Computed values

orthorhombic Na2PtS2 (space group Immm, no. 71)
functional: HSE
computed smallest direct gap: 2.662 eV
hole mass (harmonic mean over directions): 1.046 m_e

rhombohedral Na2ZrTeO6 (space group R-3, no. 148), vanadium dopant on a Zr site, 1 in 4
functional: r²SCAN
reflectance at 589 nm: 12.93 %
refractive index at 589 nm: 2.115
extinction coefficient at 589 nm: 0.110
refractive index at 193 nm: 2.134
extinction coefficient at 193 nm: 1.034